First-principles data

B5PAs2Sb2 [I-4m2] by DFT-r2SCAN -> elastic constant C$_{13}$ 64.75 GPa, elastic constant C$_{33}$ 261.0 GPa, elastic constant C$_{44}$ 134.1 GPa, polycrystalline Poisson's ratio ν (Hill average) 0.149, calculated Vickers hardness (empirical relation) 17.72 GPa, aggregate compressional wave velocity V$_{P}$ 7.318 km s⁻¹